First-principles data

According to r2SCAN+rVV10, Ba2CuUS5 (space group Cmc21) has a Ba 5p electron count per atom (filled states) of 6.0, a centre of gravity of the occupied Ba 5p states with respect to the top of the valence band of -12.64 eV, a Cu 3d electron count per atom (filled states) of 9.7, a centre of gravity of the occupied Cu 3d states with respect to the top of the valence band of -2.01 eV, a U 6d electron count per atom (filled states) of 2.7 and a U 5f electron count per atom (filled states) of 2.8.